Calculated properties

With r²SCAN on HSE06 geometries, we obtain for a Li-for-Al substitution neighboring a vacant N site in AlN (charge -2, spin 1/2, about Cs symmetry, nucleus: N with 3 Al at 1.83 Å and 1 Li at 2.02 Å, 4.87 Å from the atom with the most spin) (remark: in a test radical the isotropic part was over 25% off the all-electron value) an a_iso(¹⁴N) of 3.37 MHz and an axial part b of the ¹⁴N hyperfine interaction (A∥ = a_iso + 2b) of 0.28 MHz. Calculations on Ca on Ga's site next to Ca on Ga's site in wurtzite GaN [P63mc] (charge -1, spin 1/2, about Cs symmetry, nucleus: N with 2 Ga at 1.91 Å and 2 Ca at 2.24 to 2.29 Å, with the most spin) with PBEsol on HSE06 geometries yield an a_iso(¹⁴N) of 12.9 MHz, an axial part b of the ¹⁴N hyperfine interaction (A∥ = a_iso + 2b) of 24.7 MHz, a ¹⁴N quadrupole coupling constant e²qQ/h of 2.80 MHz and an atomic spin population (Voronoi partitioning) of 0.547 electrons.